{"compound": "CuLi2RbSe2", "space_group": "I4mm", "method": "PBEsol+D3", "C44 [GPa]": -3.01}